| formula | symmetry | case | theory | defect formation enthalpy ΔH_f [eV] |
|---|---|---|---|---|
| GaAl₃N₃P | P3m1 | neutral vacant N site (next to 1 Al and 3 Ga), 32-atom host supercell, chemical potentials taken from the elemental phases | DFT (PBE) | 2.57 |